Calculated properties

Compound & Case & Functional & Remark & ⁶⁷Zn quadrupolar coupling constant C_Q [MHz] & Electric field gradient asymmetry parameter \\
\hline
amorphous In-Ga-Zn-O (In:Ga:Zn = 5:1:6) & Zn atom (neighbours O at 1.83, 1.90 and 1.91 Å; nearest metal Ga at 2.82 Å; 2.56 Å from the defect) at an O vacancy (charge +2; the missing O was bonded to 4 Zn; nearest metals Zn at 2.5 Å, Zn at 2.6 Å, Zn at 2.6 Å, Zn at 2.9 Å and Zn at 3.0 Å) & HSE06 on r2SCAN geometries & such values missed their lab check; a learned potential made the glass & 52.1 & 0.54 \\
amorphous In-Ga-Zn-O (In:Ga:Zn = 1:1:2) & Zn atom (neighbours O at 1.86, 1.89 and 1.96 Å; nearest metal Ga at 2.94 Å; 2.38 Å from the defect) at an O vacancy (charge +2; the missing O was bonded to 1 In and 2 Zn; nearest metals Zn at 2.0 Å, Zn at 2.4 Å, In at 2.7 Å, Ga at 3.1 Å and Ga at 3.5 Å) & LAK on r2SCAN geometries & such values missed their lab check; a learned potential made the glass & 52.1 & 0.47 \\